Simulation summary

Task: estimate the DFT (LDA) result for neutral interstitial platinum (Ptᵢ) in Ca₃Pt₂Ge₃ (space group P2₁/m) (32-atom simulation cell).
Answer: density of states within about 0.4 eV of the Fermi level 0.483 states/eV per atom